Simulation summary

Formula  Space group  Functional  Result
Cu3Pt2Ba  P6/mmm  r2SCAN  imaginary part of the interband dielectric function at 0.5 eV 15; imaginary part of the interband dielectric function at 0.75 eV 24; imaginary part of the interband dielectric function at 1 eV 46; imaginary part of the interband dielectric function at 1.25 eV 25; imaginary part of the interband dielectric function at 1.5 eV 17; imaginary part of the interband dielectric function at 2 eV 16
ZnAgMg2Ba  I4mm  r2SCAN  imaginary part of the interband dielectric function at 3 eV 3.5; imaginary part of the interband dielectric function at 5 eV 2.8
Hf4AlN2S  P-6m2  r2SCAN  imaginary part of the interband dielectric function at 0.5 eV 51; imaginary part of the interband dielectric function at 0.75 eV 38; imaginary part of the interband dielectric function at 1 eV 32; imaginary part of the interband dielectric function at 1.25 eV 32; imaginary part of the interband dielectric function at 1.5 eV 21; imaginary part of the interband dielectric function at 2 eV 18
La3Te2S  C2/m  r2SCAN+rVV10  imaginary part of the interband dielectric function at 0.5 eV 53; imaginary part of the interband dielectric function at 0.75 eV 40; imaginary part of the interband dielectric function at 1 eV 23; imaginary part of the interband dielectric function at 1.25 eV 8.8; imaginary part of the interband dielectric function at 1.5 eV 4.9; imaginary part of the interband dielectric function at 2 eV 2.8